Formula & Space group & Functional & Remark & Compression modulus [GPa] \\
\hline
Br$_{3}$ClNa$_{4}$ & Pm$\bar{3}$m & PBEsol+D3(BJ) & - & 27 \\
Au$_{2}$Cu$_{7}$Zn$_{3}$ & P321 & PET-OMAD-S (machine-learned potential) & - & 137 \\
IrNiSi$_{2}$ & Pmc2$_{1}$ & MACE-MPA-0 (machine-learned potential) & - & 178 \\
Ge$_{4}$Hf$_{3}$Pt$_{4}$Zr & P$\bar{4}$3m & PET-OMat-S (machine-learned potential) & - & 145 \\
Al$_{5}$As$_{3}$P$_{2}$ & I$\bar{4}$m2 & PET-OMat-S (machine-learned potential) & - & 73 \\
C$_{10}$GeSi$_{12}$Sn & Amm2 & MACE-MPA-0 (machine-learned potential) & - & 171 \\
HfTa2C3 & Immm & MACE-MPA-0 (machine-learned potential) & - & 351 \\
CdMgO$_{4}$Zn$_{2}$ & Pm & DFT-PBEsol & - & 126 \\
Al$_{5}$As$_{6}$Ga & P31m & DFT-PBEsol & - & 72 \\
Mo4S5TeSe2 & Pm & GFN1-xTB (tight binding) & doubtful: it relaxed to a cell whose proportions differ from the given one's by over 8% & 54 \\
CSi$_{5}$ & C2/m & MACE-MPA-0 (machine-learned potential) & - & 76 \\
CoCuNi$_{5}$Pt & I2$_{1}$2$_{1}$2$_{1}$ & EAM (force field) & - & 189 \\
Ag$_{4}$BrCl$_{3}$ & Pm$\bar{3}$m & GFN1-xTB (tight binding) & - & 58 \\
TiMoC & P3m1 & PET-OMat-S (machine-learned potential) & - & 210 \\
Pt$_{3}$S$_{2}$Te$_{4}$ & R3 & PET-OMat-S (machine-learned potential) & - & 43 \\
Al$_{3}$BiGaSb$_{3}$ & Pmm2 & DFT-PBEsol & - & 51 \\